Computed values

compound & space group & method & magnetic moment per atom [μB per atom] \\
\hline
CaZnAsF & P4/nmm & r2SCAN meta-GGA & 0.00 \\
Ba5In3HfTa3O18 & P2_1/m & r2SCAN meta-GGA & 0.00 \\
BeMoO4 & P3_121 & r2SCAN meta-GGA & 0.00 \\
Ga2S3 & I-4 & r2SCAN+rVV10 & 0.00 \\
TlNb3O6 & R-3 & r2SCAN+rVV10 & 0.00 \\
γ-GaSe & R3m & r2SCAN+rVV10 & 0.00 \\
Li4Sr4Sb3As & Pmc2_1 & r2SCAN meta-GGA & 0.00 \\
CsRbCuAs & Pmn2_1 & r2SCAN meta-GGA & 0.00 \\